Simulation summary

compound	system	method	result
clean β-Si<sub>3</sub>N<sub>4</sub>(10-10) surface	surface Si atom (bonded to 3 N, and to N of the adsorbate; 0.2 Å above the adsorbate-free surface's top heavy atom) beside intact adsorbed NH3, adsorbed at a surface density of 0.76 × 10¹⁴ per cm²	r2SCAN+rVV10	d<sub>min</sub>(Si–N) 1.66 Å; length of the longest silicon–nitrogen bond 1.68 Å; r(Si_surf–N_ads) 1.90 Å
bare Cu(111) surface	Si atom (bonded to 3 N and C) of intact adsorbed SiMe(NMe2)3, adsorbed at a surface density of 1.14 × 10¹⁴ per cm²	r2SCAN+rVV10	d<sub>min</sub>(Si–N) 1.73 Å; length of the longest silicon–nitrogen bond 1.78 Å; Si–C bond length 1.85 Å; height above the topmost non-hydrogen atom of the adsorbate-free surface 3.3 Å